Simulation summary

1. loss of F⁻ from AlF2Br on gas-phase electron attachment to leave neutral AlFBr: ωB97M-V//ωB97X-D3(BJ) (remark: not checked against measurements) thermochemical onset at 0 K 3.26 eV
2. the gas-phase dissociative ionization e⁻ + Sb(SiMe3)2 → Sb(SiMe3)⁺ (rearranged) + SiMe3 + 2 e⁻: r2SCAN-D4//ωB97X-D3(BJ) (remark: not checked against measurements) thermochemical onset at 0 K 9.98 eV
3. dissociative electron ionisation of an isolated PH2(CF3) molecule into PH2⁺, neutral CF3 and 2 outgoing electrons: CCSD(T)//ωB97X-D3(BJ) (remark: not checked against measurements) thermochemical onset at 0 K 12.86 eV
4. non-resonant production of the Ga⁺/H⁻ ion pair by electron impact on gaseous GaH: PBE0-D3(BJ)//ωB97X-D3(BJ) (remark: not checked against measurements) thermochemical onset at 0 K 8.14 eV